Calculated properties

Formula & Symmetry & Case & Method & Net magnetic moment [μB per atom] \\
\hline
orthorhombic MnSO$_4$ & Cmcm & (001) in-plane biaxial strain of -2.4% & r2SCAN & 0.83 \\
monoclinic CrMn$_2$I$_6$ & C2/m & under biaxial strain of +1% in the (001) plane, other dimensions fixed & vdW-DF & 1.56 \\